{"formula": "rhombohedral PtSrBaSi", "sg": "R3m, #160", "case": "(11-20) surface plane, 10.7 Å thick film", "xc": "PBEsol", "γ_surf [J/m²]": 0.67}
{"formula": "tetragonal CuTbSb2", "sg": "P4/nmm, #129", "case": "(100) surface plane, 8.6 Å thick film", "xc": "PBEsol", "magnetization M [μB per atom]": 1.47}
{"formula": "tetragonal Cu4Mg2Ca", "sg": "I4/mmm, #139", "case": "(100) surface plane, 9.9 Å thick film", "xc": "r2SCAN", "γ_surf [J/m²]": 1.26}
{"formula": "tetragonal SnMgSb2", "sg": "I-42d, #122", "case": "(110) surface plane, 6.9 Å thick film", "xc": "PBEsol", "ionization energy [eV]": 4.81}
{"formula": "orthorhombic Ba3O", "sg": "Cmme, #67", "case": "(110) surface plane, 9.0 Å thick film", "xc": "r2SCAN", "near-Fermi-level density of states (DOS, window half-width ≈ 0.2 eV) [states/eV per atom]": 1.188}
{"formula": "tetragonal Mo3Ta2Ti", "sg": "P4/mmm, #123", "case": "(110) surface plane, 6.7 Å thick film", "xc": "r2SCAN", "E_vac − EF [eV]": 4.73}
{"formula": "tetragonal NiMn3", "sg": "I4/mmm, #139", "case": "(100) surface plane, 5.2 Å thick film", "xc": "PBEsol", "remark": "doubtful", "near-Fermi-level density of states (DOS, window half-width ≈ 0.2 eV) [states/eV per atom]": 1.175, "spin polarisation of the electronic states near the Fermi level [%]": -15.62, "maximum spin magnetic moment on a single atom [μB]": 2.722}
{"formula": "tetragonal Pt5Y2Si2", "sg": "P4/mmm, #123", "case": "neutral Pt-site vacancy (V(Pt)) (next to 2 Si), 36-atom simulation cell", "xc": "HSE06", "near-Fermi-level density of states (DOS, window half-width ≈ 0.4 eV) [states/eV per atom]": 0.297}